Calculated properties

## zinc-blende gallium(III) arsenide [F-43m, No. 216], interstitial Ir atom, charge +2, spin 1/2, about Cs symmetry, nucleus: As with 4 Ga at 2.45 to 2.46 Å, 6.19 Å from the atom with the most spin, mean of 2 alike
HSE06 results
remark: the isotropic part lacks core polarization; in a test radical the isotropic part was over 25% off the all-electron value
⁷⁵As A-tensor principal value closest to zero: 28.2 MHz
intermediate-magnitude principal value of the ⁷⁵As hyperfine tensor: 29.1 MHz
largest-magnitude principal value of the ⁷⁵As hyperfine tensor: 48.3 MHz

## H_Ti in C49-TiSi2(021) (Si termination, site depth 1.3 Å), axes a < c < b, H sits at the side of the vacancy, whose formation is included
BEEF-vdW on rescaled rev-vdW-DF2 geometries results
remark: the same calculation in rev-vdW-DF2 missed its lab check on pure metals; the real surface would probably be partly covered by its own adatoms; metastable, as the impurity lies lower away from the site
H-for-Ti substitution energy vs. ½ H2(g) and bulk Ti: 3.05 eV
solute segregation energy (zero at the corresponding site 4.5 Å deep, negative where this site is more stable): -0.88 eV

## Si(100)-(2×1), with one H on each dimer atom, then modified (added HCl: 5.1 per nm²), recoil ejection of SiH3 from the surface, kick along the outward normal to the group SiH3 as a whole, which has 1 Si-Si bond to the surface and whose Si lies 2.39 Å below the highest atom, 1.18 nm² cell at 0 K, one trajectory after a recoil of 4.047 eV
r²SCAN molecular dynamics results
net spin moment inside the atomic spheres of the SiH3 at 10.43 fs: 0.00 μB
net spin moment inside the atomic spheres of the SiH3 at 23.01 fs: 0.00 μB
net spin moment inside the atomic spheres of the SiH3 at 38.41 fs: 0.00 μB
net spin moment inside the atomic spheres of the SiH3 at 62.61 fs: 0.19 μB
net spin moment inside the atomic spheres of the SiH3 at 97.7 fs: 0.27 μB
net spin moment inside the atomic spheres of the SiH3 at 147.89 fs: 0.32 μB

## 2H-WS2 [P63/mmc], interstitial H, net spin 0 μB at charge +1 and 1 μB at charge 0, in a metastable form at charge +1
HSE06 results
charge-state transition level (+/0) referenced to the VBM: 0.95 eV
charge-state transition level (+/0) under the CBM: 0.56 eV